Calculated properties

Q: What does PET-MAD (a learned potential, unrelaxed) give for the As-for-Si substitution at plane 4, site 1 (4-fold coordinated by Si) in wide sample 1 of the a-Ti0.50Si0.50-on-Si contact?
A: The dopant segregation energy referenced to the bulk is -0.0707 eV.

Q: What does DFT (r2SCAN) give for the Ru (10-15) grain boundary (structure 2)?
A: The boundary energy γ is 1.90 J m⁻², the excess volume ΔV/A is 0.268 Å and the specific GB resistivity γ is 0.6545 fΩ m².

Q: What does r2SCAN (VASP, unrelaxed) give for Ga-doped a-Ti0.33(Si,Ge)0.67/Si0.5Ge0.5 contact sample 3 (dopant on Si site 1, plane 3, coordination: 1 Ge + 3 Si)?
A: The dopant segregation energy referenced to the bulk is 0.135 eV and the ΔΦ_Bn is 0.692 eV.

Q: What does r2SCAN (VASP, relaxed, force limit: 0.01) give for a-Co0.50Si0.50/Si interface model 4 with Sb_Si in plane 2 (site 1, 4 Si in the first shell)?
A: The dopant segregation energy referenced to the bulk is -0.74 eV, the ΔΦ_Bn is -0.343 eV and the V_doped − V_undoped is 7.41 Å3.

Q: What does BEEF-vdW (Quantum ESPRESSO) give for O2 on a Rh monolayer on Pt(111) with 3/8 ML of preadsorbed O away from the pair?
A: The ΔE‡(O2 dissociation) is 0.00 eV, the ΔE for dissociative adsorption of O2 is -3.13 eV and the initial work function before O2 adsorbs is 6.15 eV.

Task: estimate the r2SCAN (our DFT code, on a learned potential's structure, mesh ang: 40, transmission mesh ang: 200) result for the Rh Σ11(113) grain boundary.
Answer: specific GB resistivity γ 0.2001 fΩ m²

Q: What does r2SCAN (our DFT code, free layers: 2, layers: 6, spin orbit: False, vacuum ang: 18) give for the O/Hf(0001) adsorption system (remark: may be unconverged)?
A: The ΔΦ at 1/4 ML is -0.40 eV.

Task: estimate the HSE06 (our DFT code, free layers: 2, k points: 12, layers: 4, vacuum ang: 18) result for the O/Au(111) adsorption system.
Answer: O chemisorption energy at 1/4 ML 0.396 eV and ΔΦ at 1/4 ML 0.73 eV

Task: estimate the r2SCAN (our DFT code, on a learned potential's structure) result for the Ru (10-11) grain boundary with substitutional S at the loose site.
Answer: specific GB resistivity γ 0.6209 fΩ m²

Task: estimate the PET-MAD (a learned potential) result for B hopping along Si²⁺-O-Si⁴⁺ at a Si(001)/SiO2 interface, model A (across 27: Si-O-Si 161°) at -3.0% strain with charge +1.
Answer: ΔE_f referenced to the atom in the Si crystal and the host at the same charge q 3.25 eV and activation barrier E_a for the diffusion jump 0.781 eV

Task: estimate the r2SCAN (our DFT code, on a learned potential's structure, mesh ang: 32) result for a Ru (10-14) grain boundary with interstitial C at sites 1 and 2 and substitutional S at the tight site.
Answer: segregation energy per point defect -1.39 eV and boundary energy γ -0.524 J m⁻²

Task: estimate the PET-MAD (a learned potential) result for a Σ11(113) grain boundary in Cu with C in hole 1 and C in hole 3 and its roomy atom taken out, in a 2-fold cell.
Answer: segregation energy per point defect -0.876 eV, boundary energy γ -0.745 J m⁻² and excess volume ΔV/A 0.737 Å